Simulation summary

At the r2SCAN level, Al3 Ca1 (space group P63/mmc) (species: N2) shows a −ΔE_rxn for N2 uptake of 6.52 eV per molecule and a first-step gravimetric N2 capacity of 11.6 %.
At the r2SCAN level, Ga7 Sn8 Ti20 (space group Cmcm) (species: N2) shows a −ΔE_rxn for N2 uptake of 7.68 eV per molecule and a first-step gravimetric N2 capacity of 1.0 %.